Computed values

Compound & Space group & System & Method & Result \\
\hline
Al$_7$Co$_2$Cu$_2$Ni$_3$ & Amm2, #38 & -3% biaxial strain in the (010) plane & DFT-r2SCAN & longest distance from Al to its first shell of neighbours 2.929 Å; strain normal to the (010) plane 1.681 % \\
NbMoCu3Al3 & Pmm2 & +2.4% uniaxial strain along [001] & DFT-r2SCAN & longest distance from Al to its first shell of neighbours 3.084 Å; mean transverse strain -0.767 % \\
MnAlB & C2/m & +2.4% biaxial strain in the (001) plane & DFT-r2SCAN & longest distance from Al to its first shell of neighbours 2.176 Å; strain normal to the (001) plane -1.881 % \\
Cd2Al2SiGeO8F2 & C2 & -0.8% uniaxial strain along [010] & DFT-HSE06 & longest distance from Al to its first shell of neighbours 1.902 Å; mean transverse strain 0.284 % \\
AlFeSi$_2$ & Cmcm, #63 & +1.5% uniaxial strain along [001] & DFT-r2SCAN & longest distance from Al to its first shell of neighbours 2.862 Å; mean transverse strain -0.356 % \\
Fe5Al6 & Immm & +0.5% biaxial strain in the (010) plane & DFT-PBEsol & longest distance from Al to its first shell of neighbours 3.140 Å; strain normal to the (010) plane -0.501 % \\
AlB$_2$Fe$_2$ MAB phase & - & +2.4% biaxial strain in the (001) plane & DFT-PBEsol & longest distance from Al to its first shell of neighbours 2.328 Å; strain normal to the (001) plane -2.144 % \\
C6H8Al2O4 & P-1 & at 1.5 GPa & rVV10 & longest distance from Al to its first shell of neighbours 1.944 Å; change in volume -6.525 % \\
kyanite (Al2SiO5) & P-1 & -2.4% biaxial strain in the (100) plane & DFT-r2SCAN & longest distance from Al to its first shell of neighbours 1.980 Å; strain normal to the (100) plane 1.305 % \\
AlCu$_2$InS$_2$Se$_2$ & P1, #1 & - & DFT-HSE06 & longest distance from Al to its first shell of neighbours 2.401 Å \\
Al$_2$CoCrPt$_2$Ti$_2$ & Pmmm, #47 & - & DFT-PBEsol & longest distance from Al to its first shell of neighbours 3.107 Å \\
InAlS2Se & Cmc21 & -1.5% biaxial strain in the (010) plane & HSE06+D3 & longest distance from Al to its first shell of neighbours 2.382 Å; strain normal to the (010) plane 1.329 % \\
Al$_3$CoTi$_4$ & Cm, #8 & -0.5% biaxial strain in the (001) plane & DFT-r2SCAN & longest distance from Al to its first shell of neighbours 3.300 Å; strain normal to the (001) plane 0.586 % \\
Ag$_3$Al$_6$Au$_5$ & Amm2, #38 & at 10 GPa & DFT-r2SCAN & longest distance from Al to its first shell of neighbours 3.347 Å; change in volume -6.885 % \\
AlCo$_2$Cu$_2$Ir & Imm2, #44 & - & DFT-PBEsol & longest distance from Al to its first shell of neighbours 2.714 Å \\
AlCo$_3$Mo$_2$ & Cmmm, #65 & at 4 GPa & DFT-r2SCAN & longest distance from Al to its first shell of neighbours 2.688 Å; change in volume -1.556 % \\
AlAs$_2$Ga$_3$P$_2$ & Cm, #8 & at 1 GPa & DFT-r2SCAN & longest distance from Al to its first shell of neighbours 2.443 Å; change in volume -1.192 % \\
aluminum niobate & P2$_1$2$_1$2, #18 & -0.5% biaxial strain in the (100) plane & DFT-PBEsol & longest distance from Al to its first shell of neighbours 1.989 Å; strain normal to the (100) plane 0.533 % \\
AlGaS$_3$ & Cmc2$_1$, #36 & - & HSE06+D3 & longest distance from Al to its first shell of neighbours 2.488 Å \\
Hf4Fe4Cu2Rh2AlIn3 & Fmm2 & -1% biaxial strain in the (001) plane & DFT-PBEsol & longest distance from Al to its first shell of neighbours 2.626 Å; strain normal to the (001) plane 1.317 % \\
Al$_2$Co$_3$Cu$_3$ & Amm2, #38 & +1.5% biaxial strain in the (001) plane & DFT-PBEsol & longest distance from Al to its first shell of neighbours 2.591 Å; strain normal to the (001) plane -1.336 % \\
Al$_6$As$_6$GaIn$_3$Sb$_4$ & C2, #5 & -1% uniaxial strain along [100] & DFT-HSE06 & longest distance from Al to its first shell of neighbours 2.647 Å; mean transverse strain 0.359 % \\
AlSiTa & P2$_1$/m, #11 & +0.75% biaxial strain in the (010) plane & DFT-r2SCAN & longest distance from Al to its first shell of neighbours 3.181 Å; strain normal to the (010) plane -0.629 % \\
Pd7Al3 & C2/m & -0.8% biaxial strain in the (010) plane & DFT-r2SCAN & longest distance from Al to its first shell of neighbours 3.083 Å; strain normal to the (010) plane 0.930 % \\